formula; space group; case; theory; result
monoclinic sodium antimonite; C2/c; neutral missing sodium atom, 32-atom supercell, referenced to the pure elements; DFT-PBEsol; formation enthalpy 3.13 eV
NiSi2; Fm-3m; (111) surface, 9.3 Å film; DFT-PBEsol; "average nearest-neighbor distance 2.307 angstrom; geometric slab thickness excluding atomic radii 7.540 angstrom; shortest interatomic distance 2.295 angstrom"